Task: estimate the r2SCAN+rVV10 result for BiYBr6 (C2).
Answer: electron effective mass 2.20 m_0

Q: What does r2SCAN give for AlRh4Mg3 (P4/mmm)?
A: The ε′(633 nm) is -5.9 and the imaginary part of the dielectric function at 633 nm is 13.

Task: estimate the HSE06 result for Tb2Se3 (Pnma) (remark: 4f levels left out).
Answer: theoretical bandgap energy 0.96 eV

Task: estimate the HSE06 result for AuMnCl4 (C2/c).
Answer: theoretical smallest valence-to-conduction band separation at the same k-point 0.95 eV and theoretical SOC-corrected band gap 0.89 eV

Task: estimate the r2SCAN result for Sc3MgGa2 (P-3m1).
Answer: Bader partial charge averaged over Sc sites 1.28 e, Bader partial charge averaged over Mg sites 0.99 e and Bader partial charge averaged over Ga sites -2.41 e

Q: What does r2SCAN give for Sc2CoNi (P4/mmm)?
A: The net magnetization is 0.19 Bohr magnetons per atom.

Q: What does r2SCAN+U give for CrAlSbO6 (P4_2nm)?
A: The maximum sphere-projected spin moment is 1.76 μ_B and the energy difference E_non-AM − EAM between the most stable non-altermagnetic and altermagnetic orders is -8.4 meV per magnetic atom.

Q: What does r2SCAN give for Sc4PS4 (I4/m)?
A: The Sc 3d contribution to N(EF) in states per eV per Sc atom is 0.52, the P 3p contribution to N(EF) in states per eV per P atom is 0.071 and the S 3p contribution to N(EF) in states per eV per S atom is 0.044.